1. monoclinic gallium(III) oxide, O vacancy (V$_\text{O}$), 3-coordinate O site, mean O–Ga bond length 1.87 Å, spin-only moments 1 μB (charge +1) and 0 μB (charge 0), charge +1 in a higher-lying local minimum: DD-r2SCAN (remark: one charge is never the lowest (negative U); the host also self-traps holes; such values missed their lab check) vertical luminescence energy for valence-band hole capture, initial defect charge 0 1.44 eV, vertical photoionisation energy for hole release from charge state +1 4.30 eV
2. amorphous SiO$_{2}$ with 4.1×10¹⁴ OH/cm², reaction O-H* + Ru(acac)2(CO)2 → O-Ru(acac)(CO)2* + Hacac (Ru(acac)2(CO)2 = bis(acetylacetonato)dicarbonylruthenium) at a full inhibitor layer of (dimethylamino)trimethylsilane (bound by SiMe3(NMe2) + H* → SiC3H9* + C2H7N; 2.8 per nm²), less one molecule per cell,, in-plane cell area 1.45 nm², pressure of the gas 10 Pa: transition-state theory on HSE06-D3(BJ)//r2SCAN+rVV10 (remark: not checked against measurements; crowded by its periodic images; from a constrained structure, not a true saddle; one patch of a glass that a learned potential made; the slab has a lower form; the top may be a constrained point on the way into the layer; with estimated vibrations) Arrhenius activation energy referenced to the adsorbed state at 250 °C 1.61 eV, log10(k/s⁻¹) from the adsorbed state at 250 °C -4.4